transition-state theory on rev-vdW-DF2//r2SCAN+rVV10 run on clean (111) surface of copper, reaction Hf(OtBu)4 → Hf(OtBu)3* + OtBu* (Hf(OtBu)4 = tetrakis(tert-butoxo)hafnium) at a full inhibitor layer of acetylacetone (enol) (bound by Hacac → C5H7O2* + ½ H2; 2.7 per nm²), less one molecule per cell,, surface cell area 1.48 nm², p = 10 Pa (remark: not checked against measurements; a product has no bond to the surface, and might desorb; an unconfirmed saddle; includes a rearrangement of the surface; the inhibitors move aside, over an unknown barrier; with estimated vibrations) finished: log10 of the reverse rate constant in s⁻¹ (250 °C) = -4.7